Task: estimate the r²SCAN result for orthorhombic Be5CO5 (space group Pmn21, No. 31).
Answer: net spin moment 0.00 μB per atom

Q: What does r²SCAN give for the rhombohedral Ca2Mg2Cu3Zn12(01-12) surface (space group R-3m, No. 166)?
A: The surface energy is 1.10 J m-2.